compound, symmetry, case, method, remark, top zone-centre optical mode [cm⁻¹]
antiperovskite La3InO, Pm-3m, +1.5% uniaxial strain along [110], DFT-PBEsol, without LO-TO splitting, 356